1. Mn at the Σ7 (111) twist grain boundary in fcc Cu, substituting for Cu, 0.86 solute atoms per nm²: LDA + Landauer transport (remark: the same calculation in r2SCAN missed its lab check on pure metals' clean boundaries; the solute changed the boundary's structure; the functionals differ widely on the added resistance; what a magnetic solute adds depends strongly on the functional; may not be converged) specific resistance of the spin-up channel 0.223 fΩ m², specific resistance for spin-down electrons 0.301 fΩ m²